loss of one O atom from adsorbed RuO2 to the Ru(0001) surface, leaving RuO* and O*, at an oxygen precoverage of 3.9 atoms per nm², 1.02 nm² surface supercell
functional: r²SCAN+rVV10//rev-vdW-DF2
remark: the same calculation in rev-vdW-DF2 missed its lab check on clean surfaces' barriers; the layer rearranges into a higher form than its reference, and a lower one may exist; the clean surface was searched harder than the layer
TS energy shift, covered minus clean surface, gas-referenced: 1.20 eV

loss of one F atom from adsorbed MoF6 to the Mo(110) surface, leaving MoF5* and F*, at a zinc precoverage of 14.3 atoms per nm², 1.12 nm² surface supercell
functional: r²SCAN+rVV10//rev-vdW-DF2
remark: the same calculation in rev-vdW-DF2 missed its lab check on clean surfaces' barriers; DFT didn't follow the whole path; the clean surface's value is doubtful; it binds differently on the clean surface
TS energy shift, covered minus clean surface, gas-referenced: 1.24 eV